DFT results

Formula, Symmetry, Case, Functional, Result, observed
Zn5S4Te, I-4m2, "(100) surface, 7.8 Å film", DFT-PBE, valence band maximum below the vacuum level 5.03 eV, -
CuAu-ordered AlGaN₂, -, "neutral Ga monovacancy, 32-atom host supercell", DFT-PBE, average nearest-neighbor outward relaxation at the defect site 0.178 Å; maximum host-atom displacement 0.178 Å, -
MgO, -, "(001) face, 12.7 Å thick film", DFT (r2SCAN), valence band maximum below the vacuum level 5.50 eV, MgO (Fm-3m): ionisation energy = 9.1 eV (UPS)
Ni₃Co, I4/mmm, "(100) face, 5.2 Å thick film", DFT-PBEsol, net magnetization 0.98 μ_B/atom, -